HSE06 gives Nb2Ru3In (P4/mmm, tetragonal) an electronic density of states near the Fermi level (within about 0.4 eV) of 0.675 states/eV per atom.
r²SCAN+SOC gives a (101)-oriented surface of ScHf4Zn5 (P4/mmm, tetragonal) (9.6 Å thick) a calculated energy band gap of 0.00 eV.
r²SCAN+SOC predicts that a (100)-oriented surface of TaNbSn (I4mm, tetragonal) (7.0 Å thick) has an electronic density of states near the Fermi level (within about 0.2 eV) of 0.904 states/eV per atom.
PBEsol predicts that S substituting for Br (3-fold site) in Cs3Li2Br5 (Cm) (1 in 15) has a total spin moment per cell of 1 Bohr magnetons and a highest spin moment of any atom of 0.538 Bohr magnetons.
r²SCAN predicts that chlorine on the bromine site (Cl(Br)) (site 2 of 2) in CaH2PbO2Br2 (Cm, monoclinic) (substituted fraction x = 1/8) has a ΔE_sub of -0.30 eV.
GW (G0W0 from r²SCAN) gives a (001)-oriented surface of CoAsTe (P2_13, cubic) (5.9 Å thick) (remark: doubtful) a calculated energy band gap of 0.94 eV.
mTASK predicts that sodium on the palladium site (Na(Pd)) (site 1 of 3) in vysotskite (PdS) (12.5% Na-doped) has a total spin moment per cell of 1.03 Bohr magnetons and a highest spin moment of any atom of 0.272 Bohr magnetons.
PBEsol gives Mn2AlZn (P4/mmm) a mean atomic volume of 12.5 Å³ per atom.
r²SCAN gives neutral fluorine in an interstitial position (F(i)) in CaIn2SnO6 (R3, rhombohedral) (30 atoms/cell) a total spin moment per cell of 0.997 Bohr magnetons and a highest spin moment of any atom of 0.201 Bohr magnetons.
Experimentally, AlAs (F-43m) has a = 5.661 Å (zincblende, 298 K). r²SCAN gives AlAs a unit-cell parameter a of 5.676 Å.
HSE06 predicts that bismuth on the magnesium site (Bi(Mg)) in MgPbSe2 (R3m, rhombohedral) (substituted fraction x = 1/7) has a calculated largest eigenvalue gap in the neighborhood of the Fermi level of 0.781 eV and a calculated occupied-unoccupied gap of 0.000 eV.
PBEsol gives phosphorus on the silicon site (P(Si)) in Ba2Si (Pnma, orthorhombic) (substituted fraction x = 1/8) a calculated occupied-unoccupied gap of 0.000 eV.
r²SCAN+rVV10 gives tin on the copper site (Sn(Cu)) in orthorhombic CuGeO3 (Pmma, orthorhombic) (substituted fraction x = 1/6) (remark: not the ground state; doubtful) a ΔE_sub of 0.00 eV.
HSE06 predicts that a (100)-oriented surface of CaAlSi (I4_1md, tetragonal) (4.2 Å thick) (remark: doubtful) has a CBM depth below vacuum of 2.93 eV.
LDA+U predicts that a thin film exposing the (100) face of Pb2SnS3 (~8 Å thick ({110} of the parent cubic lattice), outermost Pb replaced by Hg) has an ionization potential of 5.31 eV.
PET-OMat-S (machine-learned potential) predicts that W substituting for Ni in L12 MnNi3 (Pm-3m) (1 in 24) has a ΔE_sub of 0.69 eV.
r²SCAN gives Mg substituting for Sc in Ra2ScSbO6 (Fm-3m) (1 in 4) a unit-cell parameter a of 8.329 Å, an average nearest-neighbor distance at the 6-coordinate dopant site of 2.176 Å and a change in cell volume per atom of 0.188 %.
MACE-MPA-0 (machine-learned potential) predicts that Ta5Mn4Rh (P4/mmm, tetragonal) (remark: without LO-TO splitting) has a maximum zone-center phonon frequency (no LO-TO splitting) of 255 cm⁻¹.
r²SCAN predicts that LuCuPbSe3 (Cmcm, orthorhombic) has a mean atomic volume of 23.6 Å³ per atom.
r²SCAN gives In4NP3 (P3m1) a unit-cell parameter a of 4.020 Å and a length of lattice vector c of 13.19 Å.
SG4 gives ordered Ba0.5Sr0.5CuSi (P-3m1, trigonal) an electronic density of states near the Fermi level (within about 0.2 eV) of 0.679 states/eV per atom.
r²SCAN gives Be6NiZn (R-3m, rhombohedral) a formation energy of -0.08 eV per atom.
PBEsol+D3 gives ordered AgGaSe0.75S1.25 (P1, triclinic) an electron band mass of 0.10 m0.
r²SCAN predicts that MoCo2Al (Fm-3m, cubic) has a mean atomic volume of 12.6 Å³ per atom.